DFT results

- In2B4As3Sb3 (#156): DFT (LDA) average volume per atom 19.8 Å³/atom
- MgTiZrPd (#35): DFT-PBEsol (remark: doubtful: it relaxed to a cell whose proportions differ from the given one's by over 8%) average volume per atom 18.3 Å³/atom